| Formula | Space group | Case | Functional | Remark | Result |
|---|---|---|---|---|---|
| α-quartz SiO2 | P3221 | P on Si's site next to a vacancy of Si, in its lowest form at each charge | DD-r2SCAN | the supercell may bias an open shell's anisotropy; depends on the cell's size; not checked against measurements | lowest principal elastic dipole moment at charge 0 (positive sign: defect expands the lattice) -25.6 eV; second-largest principal component of the elastic dipole tensor for charge state 0 (positive if the defect expands the lattice) 4.0 eV; largest principal value of the elastic dipole tensor in charge state 0 (positive for lattice expansion) 12.6 eV |
| beta-Si3N4 | P63/m | Ge on Si's site next to Hf on Si's site, in its lowest form at each charge | r²SCAN | the pair may not be bound; not checked against measurements | lowest principal elastic dipole moment at charge 0 (positive sign: defect expands the lattice) 19.4 eV; second-largest principal component of the elastic dipole tensor for charge state 0 (positive if the defect expands the lattice) 26.8 eV; largest principal value of the elastic dipole tensor in charge state 0 (positive for lattice expansion) 31.3 eV |
| wurtzite gallium nitride | P63mc | Mn_Ga–Va_N complex, in its lowest form at each charge | HSE | not checked against measurements | lowest eigenvalue of the elastic dipole tensor in charge state -1, with the Fermi level at the VBM (positive for lattice expansion) -7.2 eV; P2 (principal elastic dipole components ordered P1 ≤ P2 ≤ P3, positive = expansive), q = -1, EF = E_VBM -2.5 eV; P_max(q = -1, EF = E_VBM), largest eigenvalue of the elastic dipole tensor (positive = expansion) 4.4 eV |
| sapphire (alumina) | - | Ge_Al–Ge_Al complex, in its lowest form at each charge | r²SCAN | the pair may not be bound; not checked against measurements | lowest eigenvalue of the elastic dipole tensor in charge state +2, with the Fermi level at the VBM (positive for lattice expansion) 1.3 eV; P2 (principal elastic dipole components ordered P1 ≤ P2 ≤ P3, positive = expansive), q = +2, EF = E_VBM 1.6 eV; P_max(q = +2, EF = E_VBM), largest eigenvalue of the elastic dipole tensor (positive = expansion) 17.0 eV |
| ferroelectric orthorhombic hafnium oxide | - | F_O–Sr_Hf complex, in its lowest form at each charge | HSE | not checked against measurements | lowest eigenvalue of the elastic dipole tensor in charge state -1, with the Fermi level at the VBM (positive for lattice expansion) 14.3 eV; P2 (principal elastic dipole components ordered P1 ≤ P2 ≤ P3, positive = expansive), q = -1, EF = E_VBM 17.0 eV; P_max(q = -1, EF = E_VBM), largest eigenvalue of the elastic dipole tensor (positive = expansion) 24.2 eV |
| rutile tin dioxide | - | N_O–Zn_Sn complex, in its lowest form at each charge | r²SCAN | the supercell may bias an open shell's anisotropy; not checked against measurements | lowest principal elastic dipole moment at charge 0 (positive sign: defect expands the lattice) -1.0 eV; second-largest principal component of the elastic dipole tensor for charge state 0 (positive if the defect expands the lattice) 5.2 eV; largest principal value of the elastic dipole tensor in charge state 0 (positive for lattice expansion) 10.7 eV |
| β-gallium oxide | C2/m | C_O–Zn_Ga complex, in its lowest form at each charge | DD-r2SCAN | the supercell may bias an open shell's anisotropy; not checked against measurements | lowest principal elastic dipole moment at charge 0 (positive sign: defect expands the lattice) 1.9 eV; second-largest principal component of the elastic dipole tensor for charge state 0 (positive if the defect expands the lattice) 7.8 eV; largest principal value of the elastic dipole tensor in charge state 0 (positive for lattice expansion) 15.8 eV |
| carbon | Fd-3m | Mg_C–O_C complex, in its lowest form at each charge | HSE | the spin is unsure | lowest principal elastic dipole moment at charge 0 (positive sign: defect expands the lattice) 25.2 eV; second-largest principal component of the elastic dipole tensor for charge state 0 (positive if the defect expands the lattice) 33.9 eV; largest principal value of the elastic dipole tensor in charge state 0 (positive for lattice expansion) 46.1 eV |
| rock-salt magnesium oxide | - | Al_Mg–F_O complex, in its lowest form at each charge | HSE | not checked against measurements | lowest principal elastic dipole moment at charge 0 (positive sign: defect expands the lattice) 7.2 eV; second-largest principal component of the elastic dipole tensor for charge state 0 (positive if the defect expands the lattice) 7.4 eV; largest principal value of the elastic dipole tensor in charge state 0 (positive for lattice expansion) 17.3 eV |
| hexagonal lanthanum oxide | - | Hf_La–O_i complex, in its lowest form at each charge | HSE | not checked against measurements | lowest eigenvalue of the elastic dipole tensor in charge state +1, with the Fermi level at the VBM (positive for lattice expansion) -3.6 eV; P2 (principal elastic dipole components ordered P1 ≤ P2 ≤ P3, positive = expansive), q = +1, EF = E_VBM -1.2 eV; P_max(q = +1, EF = E_VBM), largest eigenvalue of the elastic dipole tensor (positive = expansion) 8.7 eV |
| bixbyite In2O3 | Ia-3 | Ga on In's site next to Mo on In's site, in its lowest form at each charge | DD-r2SCAN | the supercell may bias an open shell's anisotropy; not checked against measurements | lowest eigenvalue of the elastic dipole tensor in charge state +1, with the Fermi level at the VBM (positive for lattice expansion) -15.3 eV; P2 (principal elastic dipole components ordered P1 ≤ P2 ≤ P3, positive = expansive), q = +1, EF = E_VBM -13.2 eV; P_max(q = +1, EF = E_VBM), largest eigenvalue of the elastic dipole tensor (positive = expansion) -12.4 eV |
| hafnium silicate | I41/amd | point defect Ag_i, in the lowest form on its migration path | GGA-PBEsol | a rival form or path lies close; the supercell may bias an open shell's anisotropy; not checked against measurements | lowest principal elastic dipole moment at charge 0 (positive sign: defect expands the lattice) 12.6 eV; second-largest principal component of the elastic dipole tensor for charge state 0 (positive if the defect expands the lattice) 17.1 eV; largest principal value of the elastic dipole tensor in charge state 0 (positive for lattice expansion) 23.2 eV |
| zinc-blende GaAs | F-43m | S on As's site next to Sn on Ga's site, in its lowest form at each charge | r²SCAN | - | lowest principal elastic dipole moment at charge 0 (positive sign: defect expands the lattice) 1.4 eV; second-largest principal component of the elastic dipole tensor for charge state 0 (positive if the defect expands the lattice) 1.4 eV; largest principal value of the elastic dipole tensor in charge state 0 (positive for lattice expansion) 13.4 eV |
| diamond cubic silicon | - | Pt_Si–H_i complex, in its lowest form at each charge | r²SCAN | - | lowest principal elastic dipole moment at charge 0 (positive sign: defect expands the lattice) -5.4 eV; second-largest principal component of the elastic dipole tensor for charge state 0 (positive if the defect expands the lattice) 3.6 eV; largest principal value of the elastic dipole tensor in charge state 0 (positive for lattice expansion) 4.3 eV |
| m-zirconia | - | Ge_Zr–Sr_Zr complex, in its lowest form at each charge | r²SCAN | the pair may not be bound; not checked against measurements | lowest eigenvalue of the elastic dipole tensor in charge state -4, with the Fermi level at the VBM (positive for lattice expansion) 19.9 eV; P2 (principal elastic dipole components ordered P1 ≤ P2 ≤ P3, positive = expansive), q = -4, EF = E_VBM 28.3 eV; P_max(q = -4, EF = E_VBM), largest eigenvalue of the elastic dipole tensor (positive = expansion) 43.7 eV |
| rhombohedral perovskite lanthanum aluminate | - | Ca_La–F_O complex, in its lowest form at each charge | HSE | rough, as the host's stress is far from linear; depends on the cell's size; not checked against measurements | lowest principal elastic dipole moment at charge 0 (positive sign: defect expands the lattice) -10.8 eV; second-largest principal component of the elastic dipole tensor for charge state 0 (positive if the defect expands the lattice) -7.9 eV; largest principal value of the elastic dipole tensor in charge state 0 (positive for lattice expansion) 14.1 eV |
| wurtzite aluminum nitride | - | O_N–S_N complex, in its lowest form at each charge | r²SCAN | the pair may not be bound; not checked against measurements | lowest eigenvalue of the elastic dipole tensor in charge state +2, with the Fermi level at the VBM (positive for lattice expansion) 10.2 eV; P2 (principal elastic dipole components ordered P1 ≤ P2 ≤ P3, positive = expansive), q = +2, EF = E_VBM 10.3 eV; P_max(q = +2, EF = E_VBM), largest eigenvalue of the elastic dipole tensor (positive = expansion) 24.6 eV |
| zincite (zinc oxide) | - | Ag_Zn–Sn_Zn complex, in its lowest form at each charge | HSE | not checked against measurements | lowest eigenvalue of the elastic dipole tensor in charge state +1, with the Fermi level at the VBM (positive for lattice expansion) 11.8 eV; P2 (principal elastic dipole components ordered P1 ≤ P2 ≤ P3, positive = expansive), q = +1, EF = E_VBM 18.8 eV; P_max(q = +1, EF = E_VBM), largest eigenvalue of the elastic dipole tensor (positive = expansion) 19.7 eV |
| zircon (ZrSiO4) | - | point defect N_i, in the lowest form on its migration path | r²SCAN | not checked against measurements | lowest eigenvalue of the elastic dipole tensor in charge state +3, with the Fermi level at the VBM (positive for lattice expansion) 1.8 eV; P2 (principal elastic dipole components ordered P1 ≤ P2 ≤ P3, positive = expansive), q = +3, EF = E_VBM 14.3 eV; P_max(q = +3, EF = E_VBM), largest eigenvalue of the elastic dipole tensor (positive = expansion) 19.6 eV |
| c-boron nitride | - | point defect Ge_i, in the lowest form on its migration path | HSE | a rival form or path lies close; not checked against measurements | lowest eigenvalue of the elastic dipole tensor in charge state +2, with the Fermi level at the VBM (positive for lattice expansion) 41.0 eV; P2 (principal elastic dipole components ordered P1 ≤ P2 ≤ P3, positive = expansive), q = +2, EF = E_VBM 44.1 eV; P_max(q = +2, EF = E_VBM), largest eigenvalue of the elastic dipole tensor (positive = expansion) 71.7 eV |